{"compound": "GaAlSb (Ga content 11.1%)", "space_group": "F-43m", "system": "substitutionally disordered alloy", "method": "r2SCAN+rVV10", "volume [Å³/atom]": 29.1}
{"compound": "Sn0.741Hf0.259Se2", "space_group": "P-3m1", "system": "substitutionally disordered alloy", "method": "r2SCAN+rVV10", "⟨d_NN(Sn–Se)⟩ [Å]": 2.71, "⟨d_NN(Hf–Se)⟩ [Å]": 2.69}
{"compound": "Sc0.733Y0.267S", "space_group": "Fm-3m", "system": "random alloy", "method": "DFT (r2SCAN)", "⟨d_NN(Sc–S)⟩ [Å]": 2.63, "⟨d_NN(Y–S)⟩ [Å]": 2.71}
{"compound": "rhombohedral PbSnTe2", "space_group": "R-3m", "system": "vacancy on the lead sublattice (V_Pb)", "method": "hybrid DFT (HSE06)", "(0/−) defect level above the top of the valence band [eV]": 0.00, "(0/−) defect level below the bottom of the conduction band [eV]": 0.66, "(−/2−) defect level above the top of the valence band [eV]": 0.00, "(−/2−) defect level below the bottom of the conduction band [eV]": 0.66}
{"compound": "monoclinic Pt2CrSe6", "space_group": "C2/m", "method": "r2SCAN+rVV10", "calculated E_g [eV]": 0.00}
{"compound": "Zr2ON2", "space_group": "P1", "system": "Al on Zr's site, site 1a at 0.79 0.32 0.04, in the growth that favours it most", "method": "r2SCAN with HSE06 band edges", "formation energy (charge +1, Fermi level at VBM) [eV]": 3.96, "formation energy (charge 0, Fermi level at VBM) [eV]": 3.33, "formation energy (charge -1, Fermi level at VBM) [eV]": 3.94}
{"compound": "MgZrN2", "space_group": "R-3m", "system": "Mg vacancy", "method": "r2SCAN with HSE06 band edges", "remark": "further charges may be stable", "(4+/2−) defect level above the top of the valence band [eV]": 0.54, "(4+/2−) defect level below the bottom of the conduction band [eV]": 1.50}
{"compound": "orthorhombic ZnSiN2", "space_group": "Pna21", "system": "Zn on Si's site", "method": "r2SCAN with HSE06 band edges", "remark": "further charges may be stable", "(3+/2+) defect level above the top of the valence band [eV]": 0.09, "(3+/2+) defect level below the bottom of the conduction band [eV]": 4.76, "(−/2−) defect level above the top of the valence band [eV]": 2.02, "(−/2−) defect level below the bottom of the conduction band [eV]": 2.83}
{"compound": "monoclinic SrAg2NiF6 (010)", "space_group": "P21/c", "system": "F-terminated, with F and AgF beneath", "method": "r2SCAN+U", "calculated electronic band gap of the surface [eV]": 2.22}
{"compound": "theta-Al2O3", "system": "nitrogen-vacancy pair (N_O–V_Al)", "method": "DFT (r2SCAN)", "remark": "N_O–v_Al(+2) can rearrange into a lower defect; N_O–v_Al can rearrange into a lower defect", "(3+/2+) defect level above the top of the valence band [eV]": 0.48, "(2+/+) defect level above the top of the valence band [eV]": 0.79}
{"compound": "Sc2Si9B36C", "space_group": "Cm", "system": "(20-1) surface, ending in half a plane of Sc over Si, from the bulk band edges", "method": "DFT (r2SCAN)", "IP [eV]": 5.12}
{"compound": "rhombohedral HgGa4As4Se", "space_group": "R3m", "system": "Ga_Hg–Hg_Ga double antisite, charge: 0", "method": "r2SCAN+rVV10", "antisite pair formation energy (nearby sites) [eV]": 0.19}
{"compound": "LiZr2(AsO4)3", "space_group": "R-3c", "system": "(10-14) surface, ending in O over ZrO, from the bulk band edges", "method": "DFT (r2SCAN)", "IP [eV]": 7.20}
{"compound": "CuMg2(PO4)2", "space_group": "P-1", "system": "(010) surface, ending in half a plane of Cu over O, from the bulk band edges", "method": "DFT (r2SCAN)", "IP [eV]": 7.05}
{"compound": "monoclinic InNb2O6 (20-3)", "space_group": "C2/m", "system": "terminated by InO2 (out of InO4), with O beneath", "method": "DFT (r2SCAN)", "electron work function [eV]": 4.61}
{"compound": "monoclinic HfO2", "space_group": "P21/c", "system": "Sc on Hf's site next to Si on Hf's site", "method": "hybrid DFT (HSE06)", "remark": "shallow levels aren't counted", "max. stable charge state [e]": 2}
{"compound": "trigonal Ba4Ir2O9 (10-10)", "space_group": "P-3m1", "system": "terminated by a half-occupied layer of O, with O beneath", "method": "DFT (r2SCAN)", "surface energy [J/m2]": 0.99}
{"compound": "monoclinic ZrO2", "space_group": "P21/c", "system": "aluminum-yttrium pair (Al_Zr–Y_Zr)", "method": "DFT (r2SCAN)", "metastable (−/2−) defect level above the top of the valence band [eV]": 0.63}
{"compound": "Mg3V2O8", "space_group": "R-3m", "system": "Tm on Mg's site, in the growth that favours it most", "method": "r2SCAN with HSE06 band edges", "formation energy for E_F in the middle of the band gap [eV]": 0.72}
{"compound": "PrGaO3", "space_group": "Pnma", "system": "(100) surface, ending in 2 O over Pr, from the bulk band edges", "method": "DFT (r2SCAN)", "remark": "4f levels left out", "conduction band minimum below the vacuum level [eV]": 2.38}
{"compound": "orthorhombic La3In5", "space_group": "Cmcm", "system": "neutral vacancy on the lanthanum sublattice (V_La), La-rich growth conditions, 4c site at fractional coordinates (0, 0.14, 0.25)", "method": "DFT (r2SCAN)", "unrelaxed E_form [eV]": 3.09}
{"compound": "MgSc2Se4 spinel", "system": "dysprosium incorporated on the scandium sublattice (Dy_Sc), in the growth regime where the defect forms most readily", "method": "r2SCAN with HSE06 band edges", "formation energy (charge 0, Fermi level at VBM) [eV]": 0.14}
{"compound": "B4 ZnO", "system": "fluorine-gallium pair (F_O–Ga_Zn)", "method": "DFT (r2SCAN)", "binding energy of the complex (F_O^+ + Ga_Zn^+ ⇌ (F_O-Ga_Zn)^2+, energy released on pairing) [eV]": -0.86}
{"compound": "tetragonal RuIn3", "space_group": "P42/mnm", "system": "gallium incorporated on the indium sublattice (Ga_In), 4c position, (x, y, z) = (0, 0.5, 0), growth chemical potentials minimizing the defect's E_form", "method": "r2SCAN with HSE06 band edges", "formation energy (charge 0, Fermi level at VBM) [eV]": 0.08}
{"compound": "orthorhombic Y2NbRu2 (011)", "space_group": "Immm", "system": "Y-terminated, with Ru beneath", "method": "DFT (r2SCAN)", "surface energy [J/m2]": 1.53}
{"compound": "rhombohedral LiV2O4", "space_group": "R-3m", "method": "r2SCAN+U", "nearest-neighbour Li–O distance [Å]": 1.92, "nearest-neighbour V–O distance [Å]": 1.97}
{"compound": "β-Si3N4", "system": "carbon incorporated on the silicon sublattice (C_Si)", "method": "hybrid DFT (HSE06)", "remark": "C_Si(-4) can rearrange into a lower defect; some electrons of C_Si(-4) may be the host's own; C_Si(-4) may not be converged; shallow levels aren't counted", "lowest stable charge state [e]": -4}
{"compound": "orthorhombic ScInS3", "space_group": "Cmc21", "system": "vacancy on the indium sublattice (V_In)", "method": "r2SCAN+rVV10 with HSE06 band edges", "number of singly occupied orbitals in the +3 charge state": 0.00, "number of singly occupied orbitals in the +2 charge state": 1, "number of singly occupied orbitals in the +1 charge state": 0.00, "number of singly occupied orbitals in the -1 charge state": 0.00, "number of singly occupied orbitals in the -3 charge state": 0.00}
{"compound": "4H-SiC", "space_group": "P63mc", "system": "B on C's site next to Ga on Si's site", "method": "hybrid DFT (HSE06)", "binding energy of the complex (B_C^0 + Ga_Si^0 ⇌ (B_C-Ga_Si)^0, energy released on pairing) [eV]": 1.23, "binding energy of the complex (B_C^0 + Ga_Si^- ⇌ (B_C-Ga_Si)^-, energy released on pairing) [eV]": 0.43, "binding energy of the complex (B_C^- + Ga_Si^- ⇌ (B_C-Ga_Si)^2-, energy released on pairing) [eV]": -0.84}
{"compound": "orthorhombic Ti3B4", "space_group": "Immm", "system": "neutral vacancy on the titanium sublattice (V_Ti), Wyckoff position 4j (0.5, 0, 0.19), Ti-rich limit", "method": "DFT (r2SCAN)", "unrelaxed E_form [eV]": 5.30, "Δμ_tot [Bohr magnetons]": 0.0}
{"compound": "K4ZnBi2", "space_group": "C2221", "system": "(110) surface, ending in half a plane of K over K, from the bulk band edges", "method": "hybrid DFT (HSE06)", "IP [eV]": 2.68}
{"compound": "cubic La3YO6", "space_group": "Ia-3", "system": "nitrogen incorporated on the oxygen sublattice (N_O)", "method": "hybrid DFT (HSE06)", "remark": "further charges may be stable", "emission FWHM at 300 K for electron capture in charge state 0 [eV]": 0.59}